Mg2MnIBr5 [#8] by HSE06 hybrid DFT (remark: doubtful: it includes the strain energy of another functional's geometry) -> alloy formation enthalpy from the P-31m parent compounds Mg2MnI6 and Mg2MnBr6 4.764 meV/atom